{"formula": "gasparite-(Ce) (CeAsO₄)", "xc": "r²SCAN+U", "opposite-spin valence band edge below the VBM [eV]": 2.63, "conduction band edge splitting ΔE_c between spin channels [eV]": 0.58}
{"formula": "Ce₃PN₅", "sg": "I4/mcm, #140", "xc": "DFT-r2SCAN", "opposite-spin valence band edge below the VBM [eV]": 1.19, "conduction band edge splitting ΔE_c between spin channels [eV]": 0.40}
{"formula": "Rb2Pu3AsO12", "sg": "P-1", "xc": "r²SCAN+U", "opposite-spin valence band edge below the VBM [eV]": 0.59, "conduction band edge splitting ΔE_c between spin channels [eV]": 0.67}
{"formula": "CuN₂O₆", "sg": "P1̄, #2", "xc": "r²SCAN+U+rVV10", "opposite-spin valence band edge below the VBM [eV]": 0.09, "conduction band edge splitting ΔE_c between spin channels [eV]": 1.29}
{"formula": "LaTi₄P₆O₂₄", "sg": "P1, #1", "xc": "r²SCAN+U", "opposite-spin valence band edge below the VBM [eV]": 2.86, "conduction band edge splitting ΔE_c between spin channels [eV]": 0.01}
{"formula": "VNb₃Mn₂O₁₂", "sg": "Pc, #7", "xc": "r²SCAN+U", "opposite-spin valence band edge below the VBM [eV]": 1.45, "conduction band edge splitting ΔE_c between spin channels [eV]": 0.26}
{"formula": "Na₂V₃O₁₃P₂", "sg": "Pccn, #56", "xc": "r²SCAN+U", "opposite-spin valence band edge below the VBM [eV]": 1.56, "conduction band edge splitting ΔE_c between spin channels [eV]": 0.28}
{"formula": "TiFe₃O₆", "sg": "P1, #1", "xc": "r²SCAN+U", "opposite-spin valence band edge below the VBM [eV]": 1.21, "conduction band edge splitting ΔE_c between spin channels [eV]": 0.29}
{"formula": "UInCsBr₆", "sg": "P3̄1c, #163", "xc": "r²SCAN+U", "opposite-spin valence band edge below the VBM [eV]": 0.20, "conduction band edge splitting ΔE_c between spin channels [eV]": 0.99}
{"formula": "CeNp3O8", "sg": "Cmmm", "xc": "r²SCAN+U", "opposite-spin valence band edge below the VBM [eV]": 1.56, "conduction band edge splitting ΔE_c between spin channels [eV]": 0.11}
{"formula": "MnK₃O₄", "sg": "P2₁3, #198", "xc": "r²SCAN+U", "opposite-spin valence band edge below the VBM [eV]": 1.24, "conduction band edge splitting ΔE_c between spin channels [eV]": 0.70}
{"formula": "NpCe₂Tl₃S₆", "sg": "C2/m, #12", "xc": "r²SCAN+rVV10", "opposite-spin valence band edge below the VBM [eV]": 1.23, "conduction band edge splitting ΔE_c between spin channels [eV]": 0.29}
{"formula": "NpFeSrO₅", "sg": "C2/c, #15", "xc": "r²SCAN+U", "opposite-spin valence band edge below the VBM [eV]": 0.95, "conduction band edge splitting ΔE_c between spin channels [eV]": 0.44}
{"formula": "MnLi₂P₂O₇", "sg": "P2₁/c, #14", "xc": "r²SCAN+U", "opposite-spin valence band edge below the VBM [eV]": 1.49, "conduction band edge splitting ΔE_c between spin channels [eV]": 0.42}
{"formula": "MnN2F2", "sg": "C2/m", "xc": "r²SCAN+rVV10", "opposite-spin valence band edge below the VBM [eV]": 3.87, "conduction band edge splitting ΔE_c between spin channels [eV]": 0.01}
{"formula": "C₂H₁₂CuN₈O₈", "sg": "C2/c, #15", "xc": "r²SCAN+rVV10", "opposite-spin valence band edge below the VBM [eV]": 0.63, "conduction band edge splitting ΔE_c between spin channels [eV]": 0.05}
{"formula": "MnAgP₂O₇", "sg": "P2₁/c, #14", "xc": "r²SCAN+U", "opposite-spin valence band edge below the VBM [eV]": 0.32, "conduction band edge splitting ΔE_c between spin channels [eV]": 2.24}
{"formula": "MnH₆S₄O₁₆", "sg": "P2₁/c, #14", "xc": "r²SCAN+U+rVV10", "opposite-spin valence band edge below the VBM [eV]": 1.38, "conduction band edge splitting ΔE_c between spin channels [eV]": 0.19}
{"formula": "CeTl₂CsBr₆", "sg": "P2₁/c, #14", "xc": "r²SCAN+U", "opposite-spin valence band edge below the VBM [eV]": 0.90, "conduction band edge splitting ΔE_c between spin channels [eV]": 0.84}
{"formula": "NiAgF₃", "sg": "R3̄, #148", "xc": "r²SCAN+U", "opposite-spin valence band edge below the VBM [eV]": 0.18, "conduction band edge splitting ΔE_c between spin channels [eV]": 0.09}
{"formula": "CrAsTe", "sg": "P213", "xc": "DFT-r2SCAN", "opposite-spin valence band edge below the VBM [eV]": 0.17, "conduction band edge splitting ΔE_c between spin channels [eV]": 0.49}
{"formula": "BaNpO₂(PO₄)·H₂O", "sg": "P2₁/c, #14", "xc": "r²SCAN+U", "opposite-spin valence band edge below the VBM [eV]": 0.07, "conduction band edge splitting ΔE_c between spin channels [eV]": 0.06}
{"formula": "C₄H₁₂CuN₂O₄", "sg": "P2₁/c, #14", "xc": "r²SCAN+rVV10", "opposite-spin valence band edge below the VBM [eV]": 0.71, "conduction band edge splitting ΔE_c between spin channels [eV]": 2.37}
{"formula": "CrCuBaF₇", "sg": "Cc, #9", "xc": "r²SCAN+U", "opposite-spin valence band edge below the VBM [eV]": 0.70, "conduction band edge splitting ΔE_c between spin channels [eV]": 2.09}